Relaxed structures from a DFT study of these cases:
- rutile TiO2 with 1 Zn for Ti and 2 Ta for Ti in 16 formula units; lowest arrangement found, stress-free
- anatase TiO2 with 1 Zn for Ti and 2 Ta for Ti in 16 formula units; lowest arrangement found, stress-free
- α-PbO2-type TiO2 with 1 Zn for Ti and 2 Ta for Ti in 16 formula units; lowest arrangement found, stress-free

They can include metastable forms, forms that only their symmetry keeps from distorting, and reference structures, such as a clean host or a free molecule. Many lattices were held, and may come from another functional. Learned potentials proposed many of the starting structures, and made any amorphous part.

A crystal, started in the rutile structure (Ta2Ti13ZnO32), loosely relaxed in PBEsol with the lattice free:
{"group": "Cm", "cell": {"a": 11.845, "b": 13.049, "c": 8.831, "beta": 132.05}, "sites": [["O", "2a", 0.0972, 0.5, 0.6969], ["O", "2a", 0.1116, 0, 0.7095], ["O", "2a", 0.142, 0.5, 0.2951], ["O", "2a", 0.1562, 0, 0.3069], ["O", "2a", 0.3491, 0.5, 0.7085], ["O", "2a", 0.3511, 0, 0.6964], ["O", "2a", 0.4026, 0, 0.3065], ["O", "2a", 0.4045, 0.5, 0.2945], ["O", "4b", 0.0998, 0.2498, 0.197], ["O", "4b", 0.1264, 0.0978, 0.0016], ["O", "4b", 0.1265, 0.4022, 0.0018], ["O", "4b", 0.1266, 0.1529, 0.5021], ["O", "4b", 0.1277, 0.3471, 0.5021], ["O", "4b", 0.1539, 0.2504, 0.8069], ["O", "4b", 0.3502, 0.2497, 0.1973], ["O", "4b", 0.3763, 0.0984, 0.0009], ["O", "4b", 0.3763, 0.1515, 0.5004], ["O", "4b", 0.3764, 0.3431, 0.5008], ["O", "4b", 0.3765, 0.4016, 0.0014], ["O", "4b", 0.4042, 0.2497, 0.8067], ["Ta", "2a", 0.1238, 0, 0.5025], ["Ta", "2a", 0.1293, 0.5, 0.5027], ["Ti", "2a", 0.2437, 0, 0.9978], ["Ti", "2a", 0.2479, 0.5, 0.0064], ["Ti", "2a", 0.3755, 0, 0.5014], ["Ti", "2a", 0.4936, 0.5, 0.9964], ["Ti", "2a", 0.4993, 0, 0.0076], ["Ti", "4b", 0.1173, 0.2499, 0.9914], ["Ti", "4b", 0.2485, 0.2517, 0.489], ["Ti", "4b", 0.3691, 0.25, 0.9952], ["Ti", "4b", 0.4921, 0.2516, 0.49], ["Zn", "2a", 0.3767, 0.5, 0.502]]}

A crystal, started in the rutile structure (Ta2Ti13ZnO32), loosely relaxed in PBEsol with the lattice free:
{"group": "Cm", "cell": {"a": 11.85, "b": 13.073, "c": 8.825, "beta": 132.16}, "sites": [["O", "2a", 0.0224, 0.5, 0.3019], ["O", "2a", 0.0341, 0, 0.3044], ["O", "2a", 0.2243, 0.5, 0.7067], ["O", "2a", 0.2294, 0, 0.697], ["O", "2a", 0.2808, 0.5, 0.2928], ["O", "2a", 0.283, 0, 0.3059], ["O", "2a", 0.4764, 0, 0.6956], ["O", "2a", 0.4912, 0.5, 0.7088], ["O", "4b", 0.0038, 0.0973, 0.9995], ["O", "4b", 0.0043, 0.153, 0.5003], ["O", "4b", 0.0064, 0.3482, 0.5019], ["O", "4b", 0.0064, 0.4015, 0.0017], ["O", "4b", 0.0326, 0.2509, 0.8065], ["O", "4b", 0.2271, 0.2491, 0.1958], ["O", "4b", 0.2535, 0.0993, 0.0007], ["O", "4b", 0.2548, 0.1511, 0.5006], ["O", "4b", 0.2549, 0.402, 0.0016], ["O", "4b", 0.2558, 0.3428, 0.5019], ["O", "4b", 0.2829, 0.25, 0.8068], ["O", "4b", 0.4775, 0.25, 0.1956], ["Ta", "2a", 0.0006, 0, 0.4949], ["Ta", "2a", 0.3835, 0, 0.0095], ["Ti", "2a", 0.0077, 0.5, 0.5065], ["Ti", "2a", 0.1211, 0, 0.9939], ["Ti", "2a", 0.1343, 0.5, 0.0024], ["Ti", "2a", 0.2563, 0, 0.4927], ["Ti", "2a", 0.3716, 0.5, 0.9859], ["Ti", "4b", 0.1289, 0.2555, 0.5011], ["Ti", "4b", 0.2477, 0.2516, 0.001], ["Ti", "4b", 0.3741, 0.2486, 0.501], ["Ti", "4b", 0.4982, 0.2518, 0.001], ["Zn", "2a", 0.255, 0.5, 0.5047]]}

A crystal, started in the rutile structure (Ta2Ti13ZnO32), loosely relaxed in PBEsol with the lattice free:
{"group": "Cm", "cell": {"a": 11.851, "b": 13.069, "c": 8.826, "beta": 132.15}, "sites": [["O", "2a", 0.0962, 0.5, 0.7069], ["O", "2a", 0.0989, 0, 0.6971], ["O", "2a", 0.1545, 0, 0.3032], ["O", "2a", 0.1565, 0.5, 0.2968], ["O", "2a", 0.3496, 0, 0.6976], ["O", "2a", 0.3622, 0.5, 0.7055], ["O", "2a", 0.3942, 0, 0.3022], ["O", "2a", 0.4006, 0.5, 0.3036], ["O", "4b", 0.0986, 0.2498, 0.196], ["O", "4b", 0.1248, 0.0994, 0.0004], ["O", "4b", 0.126, 0.1522, 0.5005], ["O", "4b", 0.1261, 0.4019, 0.0012], ["O", "4b", 0.1266, 0.3439, 0.5018], ["O", "4b", 0.1546, 0.2499, 0.8069], ["O", "4b", 0.3489, 0.2499, 0.1957], ["O", "4b", 0.3751, 0.4029, 0.9999], ["O", "4b", 0.376, 0.3475, 0.5008], ["O", "4b", 0.3774, 0.1524, 0.5024], ["O", "4b", 0.3782, 0.0983, 0.0025], ["O", "4b", 0.4038, 0.2499, 0.8067], ["Ta", "2a", 0.1234, 0, 0.4929], ["Ta", "2a", 0.2542, 0, 0.0091], ["Ti", "2a", 0.011, 0.5, 0.0125], ["Ti", "2a", 0.2438, 0.5, 0.9884], ["Ti", "2a", 0.3679, 0.5, 0.4959], ["Ti", "2a", 0.3829, 0, 0.5083], ["Ti", "2a", 0.4892, 0.5, 0.9854], ["Ti", "4b", 0.0003, 0.2555, 0.5011], ["Ti", "4b", 0.1193, 0.2519, 0.0013], ["Ti", "4b", 0.2503, 0.2558, 0.5011], ["Ti", "4b", 0.3697, 0.252, 0.0009], ["Zn", "2a", 0.1281, 0.5, 0.5045]]}

A crystal, started in the rutile structure (Ta2Ti13ZnO32), loosely relaxed in PBEsol with the lattice free:
{"group": "Cm", "cell": {"a": 11.847, "b": 13.038, "c": 8.837, "beta": 132.02}, "sites": [["O", "2a", 0.0135, 0.5, 0.7896], ["O", "2a", 0.0225, 0, 0.8], ["O", "2a", 0.2194, 0, 0.1939], ["O", "2a", 0.2205, 0.5, 0.2039], ["O", "2a", 0.274, 0, 0.8006], ["O", "2a", 0.279, 0.5, 0.7933], ["O", "2a", 0.4702, 0, 0.1932], ["O", "2a", 0.4824, 0.5, 0.2002], ["O", "4b", 0.0245, 0.2492, 0.3018], ["O", "4b", 0.2202, 0.2504, 0.6919], ["O", "4b", 0.247, 0.3441, 0.9975], ["O", "4b", 0.2475, 0.4016, 0.4965], ["O", "4b", 0.2482, 0.1524, 0.9977], ["O", "4b", 0.2484, 0.0984, 0.4981], ["O", "4b", 0.2745, 0.2497, 0.3013], ["O", "4b", 0.4704, 0.2504, 0.6914], ["O", "4b", 0.4975, 0.1533, 0.9971], ["O", "4b", 0.4979, 0.348, 0.9971], ["O", "4b", 0.4981, 0.0975, 0.4972], ["O", "4b", 0.4981, 0.4025, 0.4973], ["Ta", "2a", 0.0027, 0.5, 0.9967], ["Ta", "2a", 0.2431, 0, 0.9967], ["Ti", "2a", 0.12, 0, 0.4833], ["Ti", "2a", 0.1335, 0.5, 0.5101], ["Ti", "2a", 0.3745, 0.5, 0.4924], ["Ti", "2a", 0.3783, 0, 0.501], ["Ti", "2a", 0.4894, 0.5, 0.9964], ["Ti", "4b", 0.0065, 0.2503, 0.507], ["Ti", "4b", 0.1315, 0.2521, 0.0107], ["Ti", "4b", 0.2556, 0.2501, 0.5055], ["Ti", "4b", 0.3791, 0.2584, 0.0104], ["Zn", "2a", 0.2493, 0.5, 0.996]]}

A crystal, started in the rutile structure (Ta2Ti13ZnO32), relaxed in PBEsol with the lattice free:
{"group": "Cm", "cell": {"a": 11.852, "b": 13.072, "c": 8.826, "beta": 132.15}, "sites": [["O", "2a", 0.0299, 0.5, 0.7937], ["O", "2a", 0.0316, 0, 0.8091], ["O", "2a", 0.2268, 0, 0.1983], ["O", "2a", 0.2358, 0.5, 0.2052], ["O", "2a", 0.267, 0, 0.7983], ["O", "2a", 0.2832, 0.5, 0.8052], ["O", "2a", 0.4727, 0, 0.2068], ["O", "2a", 0.4781, 0.5, 0.1981], ["O", "4b", 0.0029, 0.4019, 0.5026], ["O", "4b", 0.0033, 0.3428, 0.0018], ["O", "4b", 0.0037, 0.099, 0.502], ["O", "4b", 0.004, 0.151, 0.0031], ["O", "4b", 0.0309, 0.2496, 0.3075], ["O", "4b", 0.2256, 0.25, 0.6969], ["O", "4b", 0.2505, 0.4013, 0.5005], ["O", "4b", 0.2525, 0.3469, 0.0014], ["O", "4b", 0.2538, 0.0972, 0.5038], ["O", "4b", 0.2546, 0.1518, 0.0029], ["O", "4b", 0.2808, 0.2492, 0.3077], ["O", "4b", 0.4752, 0.2509, 0.6967], ["Ta", "2a", 0.2521, 0.5, 0.9964], ["Ta", "2a", 0.3772, 0.5, 0.5035], ["Ti", "2a", 0.0114, 0, 0.0124], ["Ti", "2a", 0.1157, 0.5, 0.4897], ["Ti", "2a", 0.1392, 0, 0.5203], ["Ti", "2a", 0.2594, 0, 0.0088], ["Ti", "2a", 0.3785, 0, 0.5078], ["Ti", "4b", 0.1224, 0.2487, 0.0021], ["Ti", "4b", 0.2457, 0.2481, 0.5023], ["Ti", "4b", 0.3772, 0.2445, 0.0022], ["Ti", "4b", 0.496, 0.248, 0.5018], ["Zn", "2a", 0, 0.5, 0.9998]]}

A crystal, started in the rutile structure (Ta2Ti13ZnO32), relaxed in r2SCAN+rVV10 with the lattice free:
{"group": "Cm", "cell": {"a": 11.89, "b": 13.049, "c": 8.826, "beta": 132.32}, "sites": [["O", "2a", 0.0296, 0.5, 0.7941], ["O", "2a", 0.0309, 0, 0.8089], ["O", "2a", 0.2263, 0, 0.1988], ["O", "2a", 0.2351, 0.5, 0.2049], ["O", "2a", 0.2667, 0, 0.7983], ["O", "2a", 0.2823, 0.5, 0.805], ["O", "2a", 0.4723, 0, 0.2066], ["O", "2a", 0.4776, 0.5, 0.1987], ["O", "4b", 0.0025, 0.4019, 0.5026], ["O", "4b", 0.0029, 0.3428, 0.0018], ["O", "4b", 0.0032, 0.0991, 0.5021], ["O", "4b", 0.0034, 0.151, 0.0032], ["O", "4b", 0.0305, 0.2496, 0.3079], ["O", "4b", 0.2249, 0.2501, 0.6967], ["O", "4b", 0.2502, 0.4014, 0.5002], ["O", "4b", 0.2517, 0.3471, 0.0015], ["O", "4b", 0.2536, 0.0974, 0.504], ["O", "4b", 0.2539, 0.1517, 0.0029], ["O", "4b", 0.2804, 0.2492, 0.308], ["O", "4b", 0.4745, 0.251, 0.6964], ["Ta", "2a", 0.2513, 0.5, 0.9961], ["Ta", "2a", 0.3771, 0.5, 0.5031], ["Ti", "2a", 0.0111, 0, 0.0126], ["Ti", "2a", 0.1164, 0.5, 0.4897], ["Ti", "2a", 0.1389, 0, 0.5193], ["Ti", "2a", 0.2589, 0, 0.0081], ["Ti", "2a", 0.3788, 0, 0.5073], ["Ti", "4b", 0.1234, 0.2487, 0.0022], ["Ti", "4b", 0.2491, 0.2479, 0.5027], ["Ti", "4b", 0.3783, 0.2444, 0.0023], ["Ti", "4b", 0.4992, 0.248, 0.5017], ["Zn", "2a", 0.4995, 0, 0.9997]]}

A crystal, started in the rutile structure (Ta2Ti13ZnO32), relaxed in LDA with the lattice free:
{"group": "Cm", "cell": {"a": 11.763, "b": 12.957, "c": 8.751, "beta": 132.21}, "sites": [["O", "2a", 0.028, 0.5, 0.7933], ["O", "2a", 0.0311, 0, 0.8098], ["O", "2a", 0.2267, 0, 0.1995], ["O", "2a", 0.2339, 0.5, 0.2046], ["O", "2a", 0.2662, 0, 0.7977], ["O", "2a", 0.2827, 0.5, 0.8046], ["O", "2a", 0.4728, 0, 0.2069], ["O", "2a", 0.4777, 0.5, 0.1996], ["O", "4b", 0.0025, 0.4017, 0.503], ["O", "4b", 0.0028, 0.1511, 0.0035], ["O", "4b", 0.0029, 0.3436, 0.0017], ["O", "4b", 0.0034, 0.0994, 0.5017], ["O", "4b", 0.0301, 0.2499, 0.3076], ["O", "4b", 0.2248, 0.2499, 0.6971], ["O", "4b", 0.2498, 0.4011, 0.5009], ["O", "4b", 0.2514, 0.3467, 0.0014], ["O", "4b", 0.2531, 0.0976, 0.5032], ["O", "4b", 0.2534, 0.1515, 0.0031], ["O", "4b", 0.28, 0.2493, 0.3078], ["O", "4b", 0.4744, 0.2512, 0.6968], ["Ta", "2a", 0.2503, 0.5, 0.9952], ["Ta", "2a", 0.3774, 0.5, 0.5035], ["Ti", "2a", 0.0112, 0, 0.0128], ["Ti", "2a", 0.1169, 0.5, 0.4904], ["Ti", "2a", 0.1383, 0, 0.5174], ["Ti", "2a", 0.2589, 0, 0.0076], ["Ti", "2a", 0.3782, 0, 0.5058], ["Ti", "4b", 0.0015, 0.2521, 0.502], ["Ti", "4b", 0.1238, 0.2487, 0.0026], ["Ti", "4b", 0.2513, 0.2479, 0.5029], ["Ti", "4b", 0.3786, 0.2443, 0.0026], ["Zn", "2a", 0.4985, 0, 0.9989]]}

A crystal, started in the columbite structure (32 O, 2 Ta, 13 Ti and 1 Zn atoms), loosely relaxed in PBEsol with the lattice free:
48
Lattice="4.5714 5.5337 -0.01 4.5656 -5.5289 -0.0096 0.0211 0.0003 -9.8341" pbc="T T T"
O 3.381 -3.389 -9.438
O 3.607 -0.605 -9.432
O 8.161 -0.617 -9.429
O 3.39 2.13 -9.394
Ti 6.899 -1.741 -8.658
Ti 4.654 1.014 -8.661
Ti 4.62 -4.549 -8.632
Ta 2.35 -1.759 -8.581
O 5.855 -3.396 -7.802
O 1.098 -0.597 -7.752
O 5.686 -0.635 -7.783
O 5.883 2.141 -7.766
O 3.406 -2.091 -6.961
O 3.599 0.675 -7.016
O 8.151 0.702 -6.984
O 3.381 3.454 -6.977
Ti 4.69 -0.923 -6.113
Ta 2.371 1.848 -6.123
Ti 6.922 1.797 -6.096
Ti 4.554 4.617 -6.055
O 5.835 -2.111 -5.398
O 1.103 0.671 -5.298
O 5.675 0.657 -5.311
O 5.879 3.444 -5.326
O 8.201 -0.573 -4.555
O 3.369 -3.396 -4.498
O 3.569 -0.641 -4.532
O 3.443 2.083 -4.535
Ti 4.592 -4.562 -3.661
Ti 2.322 -1.762 -3.708
Zn 6.917 -1.785 -3.642
Ti 4.642 0.936 -3.621
O 5.866 2.138 -2.863
O 5.815 -3.473 -2.806
O 1.083 -0.658 -2.848
O 5.586 -0.577 -2.82
O 3.356 -2.099 -2.054
O 8.125 0.651 -2.056
O 3.558 0.676 -2.038
O 3.414 3.401 -1.93
Ti 4.634 -0.942 -1.308
Ti 6.892 1.828 -1.284
Ti 4.568 4.574 -1.267
Ti 2.302 1.832 -1.242
O 5.849 -2.071 -0.4
O 1.095 0.693 -0.353
O 5.675 0.702 -0.398
O 5.851 3.435 -0.395

A crystal, started in the columbite structure (32 O, 2 Ta, 13 Ti and 1 Zn atoms), loosely relaxed in PBEsol with the lattice free:
48
Lattice="4.5698 5.5326 0.0126 4.5707 -5.5335 0.0152 -0.0299 0.0023 -9.8326" pbc="T T T"
O 3.278 -3.419 -9.42
O 3.465 -0.651 -9.417
O 8.058 -0.638 -9.402
O 3.284 2.109 -9.419
Ti 4.532 -4.559 -8.604
Ti 6.77 -1.748 -8.557
Ti 2.257 -1.79 -8.547
Ti 4.486 0.944 -8.524
O 5.595 -0.603 -7.858
O 5.744 -3.383 -7.752
O 0.983 -0.629 -7.771
O 5.735 2.127 -7.767
O 3.195 -2.151 -7.008
O 3.438 0.745 -6.988
O 3.268 3.46 -6.96
O 8.067 0.668 -6.945
Zn 4.533 -0.969 -6.151
Ti 2.205 1.874 -6.173
Ti 6.839 1.861 -6.227
Ti 4.538 4.56 -6.161
O 1.011 0.66 -5.314
O 5.643 0.722 -5.274
O 5.751 3.465 -5.276
O 5.834 -2.157 -5.222
O 3.285 -3.374 -4.513
O 8.07 -0.627 -4.481
O 3.298 2.137 -4.499
O 3.45 -0.616 -4.408
Ti 2.262 -1.768 -3.681
Ti 6.788 -1.806 -3.708
Ta 4.564 0.952 -3.7
Ta 4.523 -4.549 -3.649
O 5.803 -3.408 -2.8
O 5.581 -0.653 -2.825
O 0.995 -0.637 -2.839
O 5.796 2.125 -2.804
O 3.318 -2.088 -2.05
O 3.494 0.667 -2.008
O 8.045 0.663 -2.013
O 3.32 3.422 -2.028
Ti 4.526 -0.99 -1.171
Ti 4.518 4.527 -1.173
Ti 2.303 1.829 -1.138
Ti 6.778 1.829 -1.119
O 5.794 -2.102 -0.377
O 1.02 0.673 -0.382
O 5.576 0.668 -0.399
O 5.79 3.414 -0.388

A crystal, started in the columbite structure (32 O, 2 Ta, 13 Ti and 1 Zn atoms), loosely relaxed in PBEsol with the lattice free:
48
Lattice="4.5707 5.5356 0.0113 4.5688 -5.5341 0.0134 -0.0267 0.0018 -9.8344" pbc="T T T"
O 3.241 -3.326 -9.452
O 8.001 -0.665 -9.402
O 3.525 -0.61 -9.412
O 3.295 2.151 -9.442
Ti 2.355 -1.794 -8.55
Ta 4.56 0.998 -8.598
Zn 4.539 -4.523 -8.527
Ti 6.751 -1.824 -8.52
O 5.873 -3.326 -7.687
O 1.079 -0.698 -7.726
O 5.575 -0.609 -7.733
O 5.821 2.136 -7.723
O 3.34 3.459 -6.958
O 3.346 -2.085 -6.934
O 3.506 0.68 -6.94
O 8.048 0.659 -6.809
Ti 4.589 4.617 -6.198
Ti 6.886 1.802 -6.083
Ti 2.244 1.877 -6.145
Ti 4.53 -0.92 -6.03
O 5.804 -2.061 -5.274
O 1.047 0.71 -5.298
O 5.582 0.696 -5.273
O 5.802 3.487 -5.269
O 3.322 -3.378 -4.476
O 3.51 -0.616 -4.481
O 8.103 -0.612 -4.453
O 3.319 2.174 -4.473
Ti 4.579 -4.522 -3.715
Ti 2.225 -1.782 -3.697
Ti 6.89 -1.748 -3.708
Ti 4.566 1.056 -3.641
O 1.04 -0.611 -2.858
O 5.785 -3.396 -2.836
O 5.614 -0.618 -2.838
O 5.797 2.178 -2.831
O 3.311 3.47 -2.059
O 3.318 -2.062 -2.048
O 3.537 0.702 -2.031
O 8.103 0.707 -2.028
Ti 4.601 -0.951 -1.281
Ti 2.228 1.828 -1.255
Ti 6.944 1.902 -1.165
Ta 4.54 4.638 -1.142
O 1.079 0.675 -0.465
O 5.794 -2.079 -0.374
O 5.636 0.687 -0.387
O 5.805 3.452 -0.347

A crystal, started in the columbite structure (Ta2Ti13ZnO32), loosely relaxed in PBEsol with the lattice free:
{"group": "C2", "cell": {"a": 9.137, "b": 11.072, "c": 9.826, "beta": 90.15}, "sites": [["O", "4c", 0.1113, 0.0504, 0.0859], ["O", "4c", 0.1114, 0.9348, 0.3356], ["O", "4c", 0.1136, 0.4334, 0.3356], ["O", "4c", 0.1137, 0.5525, 0.5817], ["O", "4c", 0.1146, 0.9345, 0.8354], ["O", "4c", 0.1152, 0.0524, 0.5838], ["O", "4c", 0.1157, 0.5567, 0.0905], ["O", "4c", 0.1208, 0.4378, 0.824], ["O", "4c", 0.1316, 0.6843, 0.8324], ["O", "4c", 0.1328, 0.1863, 0.833], ["O", "4c", 0.1355, 0.6822, 0.3365], ["O", "4c", 0.1356, 0.3027, 0.583], ["O", "4c", 0.1358, 0.8012, 0.5832], ["O", "4c", 0.1359, 0.804, 0.0848], ["O", "4c", 0.1362, 0.1827, 0.3351], ["O", "4c", 0.1437, 0.2985, 0.0899], ["Ta", "4c", 0.2473, 0.158, 0.0019], ["Ti", "2a", 0, 0.9057, 0], ["Ti", "2b", 0, 0.4044, 0.5], ["Ti", "2b", 0, 0.9017, 0.5], ["Ti", "4c", 0.0006, 0.0784, 0.7401], ["Ti", "4c", 0.0021, 0.5776, 0.2531], ["Ti", "4c", 0.2453, 0.335, 0.7479], ["Ti", "4c", 0.2454, 0.6565, 0.5002], ["Ti", "4c", 0.2479, 0.3325, 0.2486], ["Zn", "2a", 0, 0.408, 0]]}

A crystal, started in the columbite structure (32 O, 2 Ta, 13 Ti and 1 Zn atoms), loosely relaxed in PBEsol with the lattice free:
48
Lattice="4.5717 5.5347 0.0055 4.5694 -5.5327 0.0062 -0.0126 0.0006 -9.8322" pbc="T T T"
O 8.162 -0.596 -9.467
O 3.334 2.077 -9.485
O 3.318 -3.417 -9.424
O 3.522 -0.665 -9.426
Ti 4.525 -4.623 -8.622
Ti 2.251 -1.794 -8.604
Zn 6.851 -1.807 -8.597
Ta 4.576 0.959 -8.572
O 1.041 -0.681 -7.767
O 5.751 -3.493 -7.735
O 5.533 -0.612 -7.719
O 5.835 2.138 -7.749
O 3.318 -2.124 -6.961
O 8.084 0.637 -6.955
O 3.486 0.658 -6.946
O 3.374 3.382 -6.874
Ti 4.59 -0.992 -6.176
Ti 2.182 1.858 -6.212
Ti 4.534 4.531 -6.154
Ti 6.946 1.832 -6.093
O 5.804 -2.097 -5.302
O 1.046 0.681 -5.296
O 5.63 0.667 -5.31
O 5.823 3.423 -5.277
O 3.338 -3.426 -4.508
O 8.093 -0.655 -4.497
O 3.529 -0.637 -4.497
O 3.3 2.138 -4.497
Ti 4.624 -4.576 -3.689
Ti 2.256 -1.764 -3.682
Ti 6.886 -1.784 -3.673
Ta 4.552 0.978 -3.68
O 5.818 -3.423 -2.869
O 1.052 -0.641 -2.87
O 5.61 -0.648 -2.857
O 5.831 2.134 -2.828
O 3.322 -2.115 -2.057
O 3.512 0.669 -2.05
O 8.109 0.676 -2.055
O 3.336 3.444 -2.076
Ti 4.585 -1.016 -1.213
Ti 2.227 1.844 -1.207
Ti 6.935 1.817 -1.207
Ti 4.541 4.576 -1.171
O 5.769 -2.144 -0.497
O 5.647 0.638 -0.398
O 1.064 0.659 -0.407
O 5.828 3.422 -0.374

A crystal, started in the columbite structure (Ta2Ti13ZnO32), relaxed in PBEsol with the lattice free:
{"group": "C2", "cell": {"a": 9.142, "b": 11.07, "c": 9.826, "beta": 90.24}, "sites": [["O", "4c", 0.1119, 0.06, 0.4153], ["O", "4c", 0.113, 0.9414, 0.1646], ["O", "4c", 0.1132, 0.9421, 0.6661], ["O", "4c", 0.1142, 0.4406, 0.165], ["O", "4c", 0.1143, 0.0603, 0.9154], ["O", "4c", 0.1144, 0.5601, 0.9188], ["O", "4c", 0.1181, 0.4438, 0.6762], ["O", "4c", 0.1214, 0.5658, 0.4148], ["O", "4c", 0.1336, 0.193, 0.6662], ["O", "4c", 0.1352, 0.3096, 0.9168], ["O", "4c", 0.1353, 0.8087, 0.9158], ["O", "4c", 0.1353, 0.6932, 0.6657], ["O", "4c", 0.1353, 0.8126, 0.4136], ["O", "4c", 0.1354, 0.19, 0.1648], ["O", "4c", 0.1375, 0.6917, 0.1629], ["O", "4c", 0.1438, 0.3051, 0.4103], ["Ta", "4c", 0.0033, 0.5857, 0.2548], ["Ti", "2a", 0, 0.4087, 0], ["Ti", "2a", 0, 0.9088, 0], ["Ti", "2b", 0, 0.9131, 0.5], ["Ti", "4c", 0.0013, 0.0865, 0.7522], ["Ti", "4c", 0.2369, 0.169, 0.499], ["Ti", "4c", 0.2465, 0.1637, 0.003], ["Ti", "4c", 0.2495, 0.84, 0.2509], ["Ti", "4c", 0.25, 0.3372, 0.2545], ["Zn", "2b", 0, 0.4108, 0.5]]}

A crystal, started in the columbite structure (Ta2Ti13ZnO32), loosely relaxed in r2SCAN+rVV10 with the lattice free:
{"group": "C2", "cell": {"a": 9.133, "b": 11.069, "c": 9.835, "beta": 90.26}, "sites": [["O", "4c", 0.1125, 0.0595, 0.4151], ["O", "4c", 0.1134, 0.9418, 0.1644], ["O", "4c", 0.1136, 0.9425, 0.6658], ["O", "4c", 0.1145, 0.4411, 0.1649], ["O", "4c", 0.1146, 0.5598, 0.9184], ["O", "4c", 0.1148, 0.0599, 0.9152], ["O", "4c", 0.1184, 0.4444, 0.6757], ["O", "4c", 0.1215, 0.565, 0.4145], ["O", "4c", 0.133, 0.1935, 0.666], ["O", "4c", 0.1346, 0.6935, 0.6653], ["O", "4c", 0.1348, 0.3093, 0.9166], ["O", "4c", 0.1349, 0.8083, 0.9156], ["O", "4c", 0.1352, 0.812, 0.4135], ["O", "4c", 0.1352, 0.1903, 0.1645], ["O", "4c", 0.1372, 0.692, 0.1629], ["O", "4c", 0.1434, 0.3045, 0.4098], ["Ta", "4c", 0.0034, 0.586, 0.255], ["Ti", "2a", 0, 0.4089, 0], ["Ti", "2a", 0, 0.9088, 0], ["Ti", "2b", 0, 0.9129, 0.5], ["Ti", "4c", 0.0011, 0.0867, 0.7521], ["Ti", "4c", 0.2371, 0.1687, 0.4991], ["Ti", "4c", 0.2467, 0.1636, 0.0028], ["Ti", "4c", 0.2497, 0.3373, 0.2546], ["Ti", "4c", 0.2499, 0.8404, 0.2509], ["Zn", "2b", 0, 0.4105, 0.5]]}

A crystal, started in the columbite structure (Ta2Ti13ZnO32), loosely relaxed in LDA with the lattice free:
{"group": "C2", "cell": {"a": 9.069, "b": 10.962, "c": 9.755, "beta": 90.27}, "sites": [["O", "4c", 0.1118, 0.0595, 0.4155], ["O", "4c", 0.113, 0.9416, 0.1648], ["O", "4c", 0.1131, 0.9422, 0.6662], ["O", "4c", 0.114, 0.0599, 0.9159], ["O", "4c", 0.1143, 0.5598, 0.9189], ["O", "4c", 0.1144, 0.441, 0.1648], ["O", "4c", 0.1177, 0.4436, 0.6757], ["O", "4c", 0.1217, 0.5649, 0.4155], ["O", "4c", 0.1338, 0.1932, 0.6669], ["O", "4c", 0.1353, 0.3094, 0.9169], ["O", "4c", 0.1354, 0.1905, 0.1653], ["O", "4c", 0.1354, 0.8085, 0.9155], ["O", "4c", 0.1354, 0.8118, 0.4136], ["O", "4c", 0.136, 0.6938, 0.665], ["O", "4c", 0.1379, 0.6922, 0.1625], ["O", "4c", 0.1426, 0.3055, 0.4108], ["Ta", "4c", 0.0031, 0.586, 0.255], ["Ti", "2a", 0, 0.4097, 0], ["Ti", "2a", 0, 0.9096, 0], ["Ti", "2b", 0, 0.9135, 0.5], ["Ti", "4c", 0.0011, 0.0855, 0.7519], ["Ti", "4c", 0.2371, 0.1695, 0.4994], ["Ti", "4c", 0.2462, 0.1645, 0.0032], ["Ti", "4c", 0.2492, 0.3368, 0.2545], ["Ti", "4c", 0.2499, 0.8391, 0.2509], ["Zn", "2b", 0, 0.4115, 0.5]]}
